Computed values

1. NbBaTlS4 in Pnma: r²SCAN+rVV10 S 3p electron count per atom (filled states) 4.7, barycentre of the filled part of the S 3p band referenced to the valence band edge Ev -1.75 eV
2. Tl2SnCl2F4 in C2/m: r²SCAN+rVV10 Tl 6s electron count per atom (filled states) 1.9, barycentre of the filled part of the Tl 6s band referenced to the valence band edge Ev -2.21 eV, Tl 6p electron count per atom (filled states) 0.5, barycentre of the filled part of the Tl 6p band referenced to the valence band edge Ev -2.84 eV, Sn 5s electron count per atom (filled states) 0.7, barycentre of the filled part of the Sn 5s band referenced to the valence band edge Ev -6.83 eV
3. Ni5MnGe in P4/mmm: r2SCAN meta-GGA Ge 4p electron count per atom (filled states) 3.2, occupied Ge 4p band center relative to the Fermi level -4.10 eV
4. Sc5PtIn4 in P4/mmm: r2SCAN meta-GGA In 5p electron count per atom (filled states) 2.5, occupied In 5p band center relative to the Fermi level -2.54 eV
5. Pt4Pd8Ca in I4/mmm: r2SCAN meta-GGA Pd 4d electron count per atom (filled states) 9.3, occupied Pd 4d band center relative to the Fermi level -2.40 eV, Pt 5d electron count per atom (filled states) 8.9, occupied Pt 5d band center relative to the Fermi level -3.32 eV
6. MnY6Si2S14 in P3: r2SCAN meta-GGA Y 4d electron count per atom (filled states) 1.7, Mn 3d electron count per atom (filled states) 5.3, barycentre of the filled part of the Mn 3d band referenced to the valence band edge Ev -2.65 eV, Si 3p electron count per atom (filled states) 2.2, S 3p electron count per atom (filled states) 4.7, barycentre of the filled part of the S 3p band referenced to the valence band edge Ev -3.04 eV
7. Ru2B3 in P63/mmc: r2SCAN meta-GGA Ru 4d electron count per atom (filled states) 7.1, occupied Ru 4d band center relative to the Fermi level -4.13 eV, B 2p electron count per atom (filled states) 2.3, occupied B 2p band center relative to the Fermi level -5.31 eV
8. ZnPd3 in I4/mmm: r2SCAN meta-GGA Pd 4d electron count per atom (filled states) 9.4, occupied Pd 4d band center relative to the Fermi level -2.60 eV, Zn 3d electron count per atom (filled states) 10, occupied Zn 3d band center relative to the Fermi level -7.02 eV
9. CePd2Sn2 in P21/m: r2SCAN meta-GGA Sn 5s electron count per atom (filled states) 1.4, occupied Sn 5s band center relative to the Fermi level -7.72 eV, Sn 5p electron count per atom (filled states) 2.7, occupied Sn 5p band center relative to the Fermi level -2.91 eV
10. Ag3ScBa2Sb4 in P-4m2: r²SCAN+rVV10 Sb 5s electron count per atom (filled states) 1.7, occupied Sb 5s band center relative to the Fermi level -9.87 eV, Sb 5p electron count per atom (filled states) 4.2, occupied Sb 5p band center relative to the Fermi level -3.18 eV
11. GaNi2Sc in Fm-3m: r2SCAN meta-GGA Ga 4p electron count per atom (filled states) 2.8, occupied Ga 4p band center relative to the Fermi level -3.29 eV
12. Sn2Co2YLaC in Cm: r2SCAN meta-GGA La 5d electron count per atom (filled states) 2.2, occupied La 5d band center relative to the Fermi level -2.54 eV, La 4f electron count per atom (filled states) 0.2, occupied La 4f band center relative to the Fermi level -1.81 eV, Y 4d electron count per atom (filled states) 2.0, occupied Y 4d band center relative to the Fermi level -2.47 eV
13. MgAuZn4 in Cmcm: r2SCAN meta-GGA Au 5d electron count per atom (filled states) 9.8, occupied Au 5d band center relative to the Fermi level -5.39 eV, Zn 3d electron count per atom (filled states) 10, occupied Zn 3d band center relative to the Fermi level -7.66 eV
14. HfSr2Te4 in Pbam: r²SCAN+rVV10 Hf 5d electron count per atom (filled states) 2.6, Te 5s electron count per atom (filled states) 1.8, barycentre of the filled part of the Te 5s band referenced to the valence band edge Ev -10.64 eV, Te 5p electron count per atom (filled states) 5.0, barycentre of the filled part of the Te 5p band referenced to the valence band edge Ev -2.22 eV
15. AlCsP2Se3S4 in C2: r²SCAN+rVV10 S 3p electron count per atom (filled states) 4.6, barycentre of the filled part of the S 3p band referenced to the valence band edge Ev -2.42 eV
16. Ce6US12 in R-3: r²SCAN+rVV10 Ce 5d electron count per atom (filled states) 1.8, Ce 4f electron count per atom (filled states) 1.1, occupied Ce 4f band center relative to the Fermi level -0.51 eV, U 6d electron count per atom (filled states) 2.6, U 5f electron count per atom (filled states) 2.8, occupied U 5f band center relative to the Fermi level -1.65 eV